Simulation summary

Q: What does HSE12 give for RuTiAl in I4mm (strained +6.75% in shear between [110] and [001])?
A: The N(E) within ~0.2 eV of E<sub>F</sub> is 0.112 states/eV per atom, the spin polarisation in the vicinity of the Fermi level is 99.27 % and the largest on-site spin moment is 0.690 μ_B.

Task: estimate the r2SCAN meta-GGA result for LaPd<sub>4</sub>In<sub>2</sub> in I4/mmm.
Answer: N(E) within ~0.2 eV of E<sub>F</sub> 0.435 states/eV per atom

Task: estimate the r2SCAN meta-GGA result for L12 TiPd3 in Pm-3m (-0.75% biaxial strain in the (111) plane) (remark: doubtful: the average over energy may be far from the value at the Fermi level itself, and can even change the other way).
Answer: N(E) within ~0.2 eV of E<sub>F</sub> 0.497 states/eV per atom

Task: estimate the HSEsol result for Ta<sub>3</sub>Mo<sub>5</sub> in Fmmm.
Answer: N(E) within ~0.2 eV of E<sub>F</sub> 0.398 states/eV per atom

Q: What does HSE06 hybrid DFT give for TaZrCN in P6<sub>3</sub>mc (at the lattice parameters of TaNbCN)?
A: The N(E) within ~0.2 eV of E<sub>F</sub> is 0.204 states/eV per atom.

Task: estimate the HSE06 hybrid DFT result for Ba<sub>4</sub>GeP in P4/mmm (strained +3.6% in shear between [110] and [001]).
Answer: N(E) within ~0.2 eV of E<sub>F</sub> 0.547 states/eV per atom, E(ε) − E(0) 1.313 meV atom⁻¹ and τ 0.289 GPa

Q: What does r²SCAN+rVV10 give for ZrNbS<sub>3</sub>Te in P3m1?
A: The N(E) within ~0.2 eV of E<sub>F</sub> is 0.542 states/eV per atom.

Q: What does DFT-LDA give for Rh<sub>2</sub>Ga<sub>2</sub>Ge in P-3m1?
A: The N(E) within ~0.2 eV of E<sub>F</sub> is 0.549 states/eV per atom.

Q: What does HSE06 hybrid DFT give for HfTiFe4 in F-43m (remark: doubtful)?
A: The N(E) within ~0.2 eV of E<sub>F</sub> is 0.317 states/eV per atom, the spin polarisation in the vicinity of the Fermi level is 14.17 % and the largest on-site spin moment is 2.774 μ_B.

Q: What does r²SCAN+rVV10 give for In<sub>2</sub>CoNiSb<sub>2</sub> in R3m ((10-10)-plane biaxial strain: +0.5%)?
A: The N(E) within ~0.2 eV of E<sub>F</sub> is 0.293 states/eV per atom, the E(ε) − E(0) is 0.504 meV atom⁻¹ and the average in-plane stress (tensile positive) is 0.818 GPa.

Q: What does GGA-PBEsol give for TiTaIr<sub>2</sub> in Pm?
A: The N(E) within ~0.2 eV of E<sub>F</sub> is 0.731 states/eV per atom, the mean Fermi speed is 3.526 10⁵ m/s, the arithmetic mean of the Voigt and Reuss shear moduli is 70.37 GPa, the E<sub>Hill</sub> is 192.8 GPa, the unscreened plasma energy averaged over polarisation directions is 4.490 eV and the orientationally averaged ρλ figure of merit is 11.10 10⁻¹⁶ Ω m².

Task: estimate the HSE12 result for CaLi<sub>2</sub>As<sub>2</sub> in P-3m1 (at the lattice parameters of CaCu<sub>2</sub>As<sub>2</sub>).
Answer: N(E) within ~0.2 eV of E<sub>F</sub> 0.522 states/eV per atom